Simulation summary

Formula	System	Theory	Remark	Principal ³¹P hyperfine value (smallest in size) [MHz]	Principal ³¹P hyperfine value (middle in size) [MHz]	Principal ³¹P hyperfine value (largest in size) [MHz]
cubic GaP	P self-interstitial (P_{i}), charge 0, spin 1/2, about Cs symmetry, nucleus: P with 1 P at 2.10 Å and 3 Ga at 2.31 to 2.41 Å, 2.1 Å from the atom with the most spin	HSE06	the isotropic part lacks core polarization	-42.0	-52.3	112